{"formula": "pair of neutral He and Kr atoms in vacuum", "case": "lowest-energy electronic solution found, vs. two non-interacting atoms", "xc": "scalar-relativistic LDA", "remark": "the same calculation in r2SCAN missed its lab check on noble gases' repulsion below 80 eV", "two-body interaction energy at 0.3 Å separation [eV]": 627.3, "two-body interaction energy at 0.35 Å separation [eV]": 449.3, "two-body interaction energy at 0.4 Å separation [eV]": 333.8, "two-body interaction energy at 0.45 Å separation [eV]": 252.5, "two-body interaction energy at 0.5 Å separation [eV]": 192.8, "two-body interaction energy at 0.6 Å separation [eV]": 115.1}
{"formula": "an isolated pair of neutral Fe and Ag atoms", "case": "lowest electronic state found, relative to the separate atoms", "xc": "scalar-relativistic ωB97M-V", "remark": "not checked against measurements", "two-body interaction energy at 2.2 Å separation [eV]": -0.490}
{"formula": "pair of neutral He and Bi atoms in vacuum", "case": "lowest-energy electronic solution found, vs. two non-interacting atoms", "xc": "scalar-relativistic r2SCAN", "remark": "not checked against measurements; lacks spin-orbit coupling, which matters here", "two-body interaction energy at 1.2 Å separation [eV]": 13.23, "two-body interaction energy at 1.3 Å separation [eV]": 9.097, "two-body interaction energy at 1.4 Å separation [eV]": 6.430, "two-body interaction energy at 1.5 Å separation [eV]": 4.702, "two-body interaction energy at 1.6 Å separation [eV]": 3.581, "two-body interaction energy at 1.8 Å separation [eV]": 2.385}
{"formula": "an isolated pair of neutral H and Rb atoms", "case": "lowest electronic state found, relative to the separate atoms", "xc": "scalar-relativistic MP2", "remark": "not checked against measurements", "two-body interaction energy at 0.6 Å separation [eV]": 62.79, "two-body interaction energy at 0.8 Å separation [eV]": 25.90, "two-body interaction energy at 0.9 Å separation [eV]": 17.54, "two-body interaction energy at 1 Å separation [eV]": 12.34, "two-body interaction energy at 1.1 Å separation [eV]": 8.548, "two-body interaction energy at 1.2 Å separation [eV]": 5.923}